We ran r2SCAN on Ti3TaSn2 (P-3m1) and found that its C11 is 212 GPa, its C12 is 102 GPa, its C13 is 71.3 GPa, its C33 is 236 GPa, its C44 is 53.2 GPa and its C14 is 15.3 GPa. We ran r2SCAN on Sc4Sb2O (I4/mmm) and found that its C11 is 190 GPa, its C12 is 63.1 GPa, its C13 is 65.7 GPa, its C33 is 93.6 GPa, its C44 is 33.8 GPa and its C66 is 72.8 GPa. When NiIrSe4 (C2/m) is calculated with r²SCAN+rVV10, the C11 is 81.5 GPa, the C12 is 36.8 GPa, the C13 is 58.6 GPa, the C22 is 169 GPa, the C23 is 61.7 GPa and the C33 is 113 GPa. We ran r2SCAN on Sc2Ni2Ga (C2/c) and found that its C44 is 37.2 GPa, its C55 is 51.2 GPa, its C66 is 49.7 GPa, its C15 is -16.0 GPa, its C25 is 9.9 GPa and its C35 is -7.6 GPa. We ran r2SCAN on MnFeIrGa (F-43m) and found that its C11 is 199 GPa, its C12 is 149 GPa and its C44 is 132 GPa. We ran r2SCAN on ScZn2Si (P4/mmm) and found that its C11 is 193 GPa, its C12 is 67.1 GPa, its C13 is 46.1 GPa, its C33 is 170 GPa, its C44 is 75.1 GPa and its C66 is 80.5 GPa. When C8H8CuN2O6 (P21/c) is calculated with r²SCAN+rVV10, the C44 is 10.7 GPa, the C55 is 7.6 GPa, the C66 is 16.0 GPa, the C15 is -2.3 GPa, the C25 is 5.6 GPa and the C35 is -6.1 GPa. We ran r2SCAN on CrPd6Te2 (I4mm) and found that its C11 is 148 GPa, its C12 is 84.9 GPa, its C13 is 89.3 GPa, its C33 is 149 GPa, its C44 is 29.8 GPa and its C66 is 45.7 GPa. We ran r2SCAN on CaLaIrCu (Amm2) and found that its C11 is 111 GPa, its C12 is 52.6 GPa, its C13 is 50.2 GPa, its C22 is 101 GPa, its C23 is 39.5 GPa and its C33 is 87.6 GPa. We ran r2SCAN on BiCd2O2(AsO4) (Cmc21) and found that its C11 is 145 GPa, its C12 is 29.6 GPa, its C13 is 68.1 GPa, its C22 is 69.0 GPa, its C23 is 52.7 GPa and its C33 is 192 GPa. When NbON (P1) is calculated with r2SCAN, the C44 is 89.8 GPa, the C55 is 154 GPa, the C66 is 103 GPa, the C14 is -1.6 GPa, the C15 is -0.4 GPa and the C16 is -50.6 GPa. We ran r²SCAN+U on AgNi(O2)2 (P-1) and found that its C44 is 33.8 GPa, its C55 is 39.1 GPa, its C66 is 50.9 GPa, its C14 is 0.2 GPa, its C15 is -17.0 GPa and its C16 is 12.1 GPa. When Ti2Nb3Si4 (P21/c) is calculated with r2SCAN, the C44 is 99.2 GPa, the C55 is 92.8 GPa, the C66 is 119 GPa, the C15 is 10.1 GPa, the C25 is -2.3 GPa and the C35 is -8.6 GPa. We ran r²SCAN+U on MnVO3-I and found that its C24 is -15.8 GPa, its C25 is 0.3 GPa, its C26 is -0.4 GPa, its C34 is -5.1 GPa, its C35 is -7.6 GPa and its C36 is 1.1 GPa. We ran r²SCAN+rVV10 on C16H16Ag2F6N2O6S4 (P-1) and found that its C24 is 1.1 GPa, its C25 is 1.7 GPa, its C26 is -1.0 GPa, its C34 is 1.1 GPa, its C35 is -8.6 GPa and its C36 is -0.4 GPa. We ran r²SCAN+rVV10 on BaBi2F12 (P1) and found that its C24 is 3.0 GPa, its C25 is 4.0 GPa, its C26 is -6.8 GPa, its C34 is -2.0 GPa, its C35 is 1.4 GPa and its C36 is 0.7 GPa. We ran r2SCAN on Mg2MnPd8 (C2/m) and found that its C46 is -0.7 GPa. We ran r2SCAN on MgAu2Sn (Cmcm) and found that its C44 is 8.9 GPa, its C55 is 37.5 GPa and its C66 is 23.3 GPa. When ZnMn5S8 (F-43m) is calculated with r2SCAN (remark: elastically unstable), the C11 is 72.1 GPa, the C12 is 77.1 GPa and the C44 is 40.1 GPa. We ran r²SCAN+rVV10 on InAlS3 (Cmc21) and found that its C44 is 6.4 GPa, its C55 is 31.2 GPa and its C66 is 17.3 GPa. We ran r²SCAN+rVV10 on BiAlSeCl4 (I-4) and found that its C11 is 36.1 GPa, its C12 is 12.6 GPa, its C13 is 11.4 GPa, its C33 is 24.4 GPa, its C44 is 5.8 GPa and its C66 is 9.6 GPa. We ran r2SCAN on Y6CO2N2 (C2/m) and found that its C11 is 234 GPa, its C12 is 70.1 GPa, its C13 is 61.2 GPa, its C22 is 258 GPa, its C23 is 69.8 GPa and its C33 is 265 GPa. We ran r²SCAN+rVV10 on Au2SbF8 (C2/m) and found that its C11 is 44.9 GPa, its C12 is 13.0 GPa, its C13 is 33.4 GPa, its C22 is 119 GPa, its C23 is 20.7 GPa and its C33 is 50.7 GPa. When Cu2Ga2SeS3 (C2) is calculated with r2SCAN, the C11 is 131 GPa, the C12 is 66.1 GPa, the C13 is 47.9 GPa, the C22 is 111 GPa, the C23 is 65.0 GPa and the C33 is 132 GPa.